Simulation summary

an O vacancy with added 2 F near the interface of amorphous HfO2 on amorphous SiO2, 1.2 Å into the amorphous HfO2 from interface 1; r2SCAN meta-GGA (remark: one site in one model; includes a wider rearrangement of the stack; not checked against measurements); binding energy relative to 2 separated F interstitials 4.7 Å deep in amorphous HfO<sub>2</sub> (positive for binding), with the Fermi level at the a-HfO<sub>2</sub> CBM: -0.25 eV